Computed values

ordered WSe<sub>1.25</sub>Te<sub>0.75</sub> (P3m1), Nb-for-W substitution (NbW) (site 2 of 4), on 1 of 12 sublattice sites by PET-OMat-S+D3(BJ) (machine-learned potential) → energy of substitution -1.17 eV
orthorhombic RuB<sub>2</sub>, Ag-for-Ru substitution (AgRu), on 1 of 16 sublattice sites by DFT (LDA) (remark: doubtful: it includes the strain energy of another functional's geometry) → energy of substitution 4.62 eV
CuAu-ordered GaAlAs2 (P-4m2), Si substituting for As, 1 in 16 by DFT (LDA) (remark: doubtful) → energy of substitution 1.68 eV
IrCuAl2 (Cmme), Cd substituting for Al (12-fold site), under +1.2% of biaxial strain in the (010) plane (on the ordered crystal's own axes), 1 in 16 by MACE-MPA-0 (machine-learned potential) → energy of substitution 2.15 eV
ZrO<sub>2</sub> (P4<sub>2</sub>/nmc), Ta-for-Zr substitution (TaZr), on 1 of 8 sublattice sites by SCAN (remark: doubtful: it includes the strain energy of another functional's geometry) → energy of substitution 3.73 eV
ReHgO<sub>3</sub> (Pm-3m), In-for-Re substitution (InRe), on 1 of 8 sublattice sites by DFT-PBE (remark: doubtful) → energy of substitution 0.00 eV
TiZrPb<sub>2</sub>O<sub>6</sub> (P4mm), In-for-Pb substitution (InPb) (site 2 of 2), on 1 of 8 sublattice sites by DFT-PBE → energy of substitution 0.98 eV
cubic Laves phase Ni<sub>2</sub>Hf, Pd-for-Ni substitution (PdNi), on 1 of 16 sublattice sites by DFT-PBE → energy of substitution 0.00 eV
ordered Ga<sub>0.75</sub>Al<sub>0.25</sub>As (Amm2), Be-for-Al substitution (BeAl), on 1 of 4 sublattice sites by MACE-MPA-0 (machine-learned potential) → energy of substitution 0.64 eV
GaIn<sub>4</sub>ScN<sub>6</sub> (P3m1), Ge-for-In substitution (GeIn) (site 2 of 4), on 1 of 12 sublattice sites by PET-MAD-S 1.6 (machine-learned potential) → energy of substitution -0.83 eV
Pb<sub>3</sub>S<sub>2</sub>Se (I4/mmm), Cl-for-Se substitution (ClSe), on 1 of 5 sublattice sites by DFT-PBEsol → energy of substitution -0.30 eV
GaAl<sub>2</sub>BNP<sub>3</sub> (Amm2), O-for-N substitution (ON), on 1 of 4 sublattice sites by DFT-PBE (remark: doubtful: it includes the strain energy of another functional's geometry) → energy of substitution -1.87 eV
GeSi<sub>4</sub>C (P3m1), As-for-Ge substitution (AsGe), on 1 of 4 sublattice sites by PET-OMAD-S (machine-learned potential) → energy of substitution 1.03 eV
TiCuNa<sub>2</sub>S<sub>4</sub> (P-6m2), Ta-for-Ti substitution (TaTi), on 1 of 4 sublattice sites by DFT-PBEsol → energy of substitution 0.65 eV
ordered Si<sub>2.5</sub>Ge<sub>1.5</sub>C (Cm), Sn-for-Ge substitution (SnGe) (site 2 of 3), on 1 of 9 sublattice sites by DFT-PBEsol → energy of substitution 1.17 eV
Zn<sub>2</sub>MgO<sub>3</sub> (P-3m1), Sb-for-Mg substitution (SbMg), +3% biaxial strain in the (0001) plane (cubic {111}), 1 in 4 substituted by DFT-PBEsol → energy of substitution 6.41 eV
LiInO (P4/mmm), F-for-O substitution (FO), on 1 of 8 sublattice sites by vdW-DF-cx → energy of substitution -1.98 eV
MoW<sub>3</sub>Se<sub>7</sub>Te (Cm), Sb-for-W substitution (SbW) (site 1 of 3), on 1 of 6 sublattice sites by r2SCAN+rVV10+SOC (remark: doubtful: it includes the strain energy of another functional's geometry) → energy of substitution 4.04 eV
HfSi<sub>4</sub>C<sub>5</sub> (I-4), B-for-C substitution (BC) (next to 4 Si), on 1 of 20 sublattice sites by DFT-PBE → energy of substitution 1.77 eV
monoclinic In<sub>2</sub>Ge<sub>2</sub>O<sub>7</sub>, Sb-for-Ge substitution (SbGe), on 1 of 6 sublattice sites by DFT-PBE (remark: doubtful: it includes the strain energy of another functional's geometry) → energy of substitution 1.54 eV
dolomite-type SrB<sub>2</sub>SnO<sub>6</sub>, In-for-Sn substitution (InSn), on 1 of 4 sublattice sites by DFT (r2SCAN) → energy of substitution 2.39 eV
Al<sub>2</sub>GaInSb<sub>4</sub> (Pm), Hg-for-Al substitution (HgAl) (site 1 of 2), on 1 of 8 sublattice sites by DFT-PBEsol (remark: doubtful: it includes the strain energy of another functional's geometry) → energy of substitution 0.69 eV
Cd<sub>2</sub>BaCTe (P3m1), I-for-Te substitution (ITe), on 1 of 6 sublattice sites by PBE+D3 (remark: doubtful: it includes the strain energy of another functional's geometry) → energy of substitution -0.07 eV
ordered Cd<sub>0.75</sub>Zn<sub>0.25</sub>Se (P3m1), In-for-Cd substitution (InCd) (site 1 of 3), on 1 of 12 sublattice sites by PET-OMat-S (machine-learned potential) → energy of substitution 0.48 eV
InSc<sub>2</sub>YN<sub>4</sub> (I-4m2), Ca-for-Y substitution (CaY), on 1 of 4 sublattice sites by vdW-DF-cx (remark: doubtful: it includes the strain energy of another functional's geometry) → energy of substitution 2.42 eV
ScN (I4/mmm), O-for-N substitution (ON), -3% (001) epitaxial strain, dopant fraction 1/16 by MACE-MPA-0 (machine-learned potential) → energy of substitution -3.55 eV
Se (Pbam), S substitutional (SSe), on 1 of 32 sublattice sites by PET-MAD-S 1.6 (machine-learned potential) → energy of substitution 0.39 eV
NbTiSi<sub>4</sub> (F222), Zr-for-Nb substitution (ZrNb), on 1 of 6 sublattice sites by DFT-PBEsol → energy of substitution 0.13 eV
GeSiO4 (C2221), P substituting for O (site 1 of 2), 1 in 16 by DFT-PBE → energy of substitution 5.06 eV
SnSi2Ge3 (Cm), Sb substituting for Ge (site 6 of 6), 1 in 18 by r2SCAN+rVV10 → energy of substitution 0.94 eV
AlTi<sub>3</sub>C (R-3m), N-for-C substitution (NC), on 1 of 7 sublattice sites by PET-MAD-S 1.6 (machine-learned potential) → energy of substitution -1.87 eV
MoNbSSe<sub>3</sub> (P3m1), Br-for-Se substitution (BrSe) (site 1 of 3), on 1 of 12 sublattice sites by PBE+D3(BJ) → energy of substitution 0.25 eV